Calculated properties

compound, space group, case, theory, remark, Voronoi atomic spin population ρ [electrons]
c-silicon, -, "Zn_Si–Fe_i complex, charge -1, spin 3/2, about C3v symmetry, nucleus: Si with 4 Si at 2.34 to 2.37 Å, 4.44 Å from the atom with the most spin, mean of 6 alike", DD-PBE0 on HSE06 geometries, -, 0.010
4H-silicon carbide, -, "Co_i, 4H polytype, charge 0, spin 1/2, about Cs symmetry, nucleus: C with 4 Si at 1.82 to 1.99 Å and 1 Co at 1.98 Å, 1.98 Å from the atom with the most spin, mean of 2 alike", r²SCAN on HSE06 geometries, this charge is never the stable one, 0.072
monoclinic hafnia, "P2_1/c, monoclinic", "F_O–F_i complex, charge -1, spin 1/2, on the O site with 3 Hf at a mean 2.08 Å, about C1 symmetry, nucleus: Hf with 6 O at 2.12 to 2.23 Å and 2 F at 2.30 to 2.65 Å, with the most spin", PBEsol on HSE06 geometries, -, 0.238
β-silicon nitride, -, "Ti_Si–H_i complex, charge 0, spin 1/2, about Cs symmetry, nucleus: Si with 4 N at 1.67 to 1.75 Å, 3.02 Å from the atom with the most spin, mean of 2 alike", r²SCAN on HSE06 geometries, -, 0.006